Computed values

Within EAM (force field), CoNi (Pnma) is found to have a volume per atom of 11.0 Å3/atom.

Within WC, IrMn (P4/mmm) is found to have a net magnetic moment μ of 0.00 μ_B/atom.

K2MgI4 (Cmmm, no. 65) was studied in DFT-r2SCAN, where its volume per atom equals 46.4 Å3/atom.

Rb3TaSe4 (I-43m) was studied in DFT-HSE06, where its volume per atom equals 37.2 Å3/atom.

Within mBEEF, Ti2ZrMoTe8 (P2/m, no. 10) (remark: doubtful: it includes the strain energy of another functional's geometry) is found to have a formation energy from the elements of -0.60 eV/atom.

Within DFT-r2SCAN, Zr5Se4 (I4/m, no. 87) is found to have a formation energy from the elements of -1.29 eV/atom.

Ba3PbW2O6F8 (P1, no. 1) was studied in DFT-r2SCAN (remark: doubtful), where its electron band mass equals 2.03 m₀.

C12H24MnN6O2S4 (P21/c) (at 2 GPa) was studied in rVV10, where its largest single-site spin moment (m_max) equals 4.181 μB.

Within BEEF-vdW, Ti2Ge (I4/mcm, no. 140) is found to have a mean density of states in a window of roughly ±0.2 eV centred on EF of 0.543 states/eV per atom.

Zn4Pd6SnPb (C2/m, no. 12) was studied in PET-OMat-S (machine-learned potential), where its lowest q = 0 optical phonon frequency ν_opt (minus sign if imaginary) equals -33.73 cm⁻¹.

Within DFT-PBEsol, LiTaTe2 (P6_3/mmc, no. 194) is found to have a crystallographic density Dx of 8.368 g/cm3, a ⟨dNN⟩ of 2.805 Å, an a-axis length of 3.712 Å, a c of 14.74 Å and a Te-site bond length averaged over the 6 nearest neighbours of 2.826 Å.

MnFe2CoNi2 (Pmmm) (on the lattice of MnFe2PtNi2) was studied in DFT-PBEsol, where its ⟨dNN⟩ equals 2.519 Å and its Co-site bond length averaged over the 12 nearest neighbours equals 2.545 Å.